Task: estimate the r²SCAN shifted to the HSE06 gap result for BaGeMoO6 in P312.
Answer: direct optical absorption onset E_onset at 1 μm⁻¹ 3.71 eV, calculated E_onset − Eg 0.66 eV, direct optical absorption onset E_onset at 10 μm⁻¹ 4.12 eV, direct-transition absorption coefficient α(589 nm) 0.00 per μm and maximum theoretical PV efficiency for a 0.5-micrometer-thick absorber (direct absorption only) 0.7 %

Task: estimate the r²SCAN shifted to the HSE06 gap result for K8Cr4UO18(NO3)2 in P-1.
Answer: direct optical absorption onset E_onset at 1 μm⁻¹ 4.70 eV, calculated E_onset − Eg 0.46 eV, direct optical absorption onset E_onset at 10 μm⁻¹ 4.88 eV, direct-transition absorption coefficient α(589 nm) 0.00 per μm and maximum theoretical PV efficiency for a 0.5-micrometer-thick absorber (direct absorption only) 0.0 %

Task: estimate the r²SCAN+U shifted to the HSE06 gap result for the rubidium uranium fluoride Rb3UF8 in I4/mmm.
Answer: direct optical absorption onset E_onset at 1 μm⁻¹ 5.69 eV, calculated E_onset − Eg 2.29 eV, direct optical absorption onset E_onset at 10 μm⁻¹ 5.73 eV, direct-transition absorption coefficient α(589 nm) 0.00 per μm and maximum theoretical PV efficiency for a 0.5-micrometer-thick absorber (direct absorption only) 0.0 %

Task: estimate the r²SCAN shifted to the HSE06 gap result for potassium lanthanum fluoride in Pnma.
Answer: direct optical absorption onset E_onset at 1 μm⁻¹ 9.43 eV, calculated E_onset − Eg 0.07 eV, direct optical absorption onset E_onset at 10 μm⁻¹ 9.59 eV, direct-transition absorption coefficient α(589 nm) 0.00 per μm and maximum theoretical PV efficiency for a 0.5-micrometer-thick absorber (direct absorption only) 0.0 %

Q: What does r²SCAN shifted to the HSE06 gap give for Li2PbTiO4 in Pmn21?
A: The direct optical absorption onset E_onset at 1 μm⁻¹ is 4.64 eV, the calculated E_onset − Eg is 0.16 eV, the direct optical absorption onset E_onset at 10 μm⁻¹ is 4.70 eV, the direct-transition absorption coefficient α(589 nm) is 0.00 per μm and the maximum theoretical PV efficiency for a 0.5-micrometer-thick absorber (direct absorption only) is 0.0 %.

Task: estimate the r²SCAN+rVV10 shifted to the HSE06 gap result for C20H24F6N6O2Si in P-1.
Answer: direct optical absorption onset E_onset at 1 μm⁻¹ 3.72 eV, calculated E_onset − Eg 0.07 eV, direct optical absorption onset E_onset at 10 μm⁻¹ 3.76 eV, direct-transition absorption coefficient α(589 nm) 0.00 per μm and maximum theoretical PV efficiency for a 0.5-micrometer-thick absorber (direct absorption only) 0.5 %

Task: estimate the r²SCAN+rVV10 shifted to the HSE06 gap result for Cs2ZnP2Se6 in P-1.
Answer: direct optical absorption onset E_onset at 1 μm⁻¹ 3.05 eV, calculated E_onset − Eg 0.17 eV, direct optical absorption onset E_onset at 10 μm⁻¹ 3.69 eV, direct-transition absorption coefficient α(589 nm) 0.00 per μm and maximum theoretical PV efficiency for a 0.5-micrometer-thick absorber (direct absorption only) 4.2 %

Q: What does r²SCAN+rVV10 shifted to the HSE06 gap give for ordered Rb0.5Li0.5TlCl4 in R32?
A: The direct optical absorption onset E_onset at 1 μm⁻¹ is 3.56 eV, the calculated E_onset − Eg is 0.12 eV, the direct optical absorption onset E_onset at 10 μm⁻¹ is 3.84 eV, the direct-transition absorption coefficient α(589 nm) is 0.00 per μm and the maximum theoretical PV efficiency for a 0.5-micrometer-thick absorber (direct absorption only) is 1.0 %.

Task: estimate the r²SCAN shifted to the HSE06 gap result for LiPmGeO4 in Pbcn (remark: 4f levels left out).
Answer: direct optical absorption onset E_onset at 1 μm⁻¹ 6.18 eV, calculated E_onset − Eg 0.07 eV, direct optical absorption onset E_onset at 10 μm⁻¹ 6.73 eV, direct-transition absorption coefficient α(589 nm) 0.00 per μm and maximum theoretical PV efficiency for a 0.5-micrometer-thick absorber (direct absorption only) 0.0 %

Task: estimate the r²SCAN shifted to the HSE06 gap result for the europium niobium oxide Eu3NbO7 in P-1.
Answer: direct optical absorption onset E_onset at 1 μm⁻¹ 3.11 eV, calculated E_onset − Eg 0.02 eV, direct optical absorption onset E_onset at 10 μm⁻¹ 3.14 eV, direct-transition absorption coefficient α(589 nm) 0.00 per μm and maximum theoretical PV efficiency for a 0.5-micrometer-thick absorber (direct absorption only) 3.3 %

Q: What does r²SCAN+U shifted to the HSE06 gap give for beta-sodium titanium pyrophosphate?
A: The direct optical absorption onset E_onset at 1 μm⁻¹ is 3.27 eV, the calculated E_onset − Eg is 0.16 eV, the direct optical absorption onset E_onset at 10 μm⁻¹ is 6.11 eV, the direct-transition absorption coefficient α(589 nm) is 0.00 per μm and the maximum theoretical PV efficiency for a 0.5-micrometer-thick absorber (direct absorption only) is 1.1 %.

Task: estimate the r²SCAN+U+rVV10 shifted to the HSE06 gap result for (NH4)2Co(H2P2O7)2·2H2O in P-1.
Answer: direct optical absorption onset E_onset at 1 μm⁻¹ 6.36 eV, calculated E_onset − Eg 1.23 eV, direct optical absorption onset E_onset at 10 μm⁻¹ 8.44 eV, direct-transition absorption coefficient α(589 nm) 0.00 per μm and maximum theoretical PV efficiency for a 0.5-micrometer-thick absorber (direct absorption only) 0.0 %

Task: estimate the r²SCAN+rVV10 shifted to the HSE06 gap result for C8H11ClCuN2O3S in P-1.
Answer: direct optical absorption onset E_onset at 1 μm⁻¹ 4.23 eV, calculated E_onset − Eg 0.52 eV, direct optical absorption onset E_onset at 10 μm⁻¹ 4.95 eV, direct-transition absorption coefficient α(589 nm) 0.00 per μm and maximum theoretical PV efficiency for a 0.5-micrometer-thick absorber (direct absorption only) 0.0 %

Task: estimate the r²SCAN shifted to the HSE06 gap result for the potassium barium hydride K4BaH6 in Cmcm.
Answer: direct optical absorption onset E_onset at 1 μm⁻¹ 3.93 eV, calculated E_onset − Eg 0.05 eV, direct optical absorption onset E_onset at 10 μm⁻¹ 4.66 eV, direct-transition absorption coefficient α(589 nm) 0.00 per μm and maximum theoretical PV efficiency for a 0.5-micrometer-thick absorber (direct absorption only) 0.1 %

Q: What does r²SCAN shifted to the HSE06 gap+SOC give for the sodium calcium bismuth fluoride NaCaBiF6 in P3?
A: The direct optical absorption onset E_onset at 1 μm⁻¹ is 5.79 eV, the calculated E_onset − Eg is 0.43 eV, the direct optical absorption onset E_onset at 10 μm⁻¹ is 5.92 eV, the direct-transition absorption coefficient α(589 nm) is 0.00 per μm and the maximum theoretical PV efficiency for a 0.5-micrometer-thick absorber (direct absorption only) is 0.0 %.

Task: estimate the r²SCAN shifted to the HSE06 gap result for the lead ytterbium fluoride PbYbF5 in C2/c.
Answer: direct optical absorption onset E_onset at 1 μm⁻¹ 5.31 eV, calculated E_onset − Eg 0.02 eV, direct optical absorption onset E_onset at 10 μm⁻¹ 9.98 eV, direct-transition absorption coefficient α(589 nm) 0.00 per μm and maximum theoretical PV efficiency for a 0.5-micrometer-thick absorber (direct absorption only) 0.0 %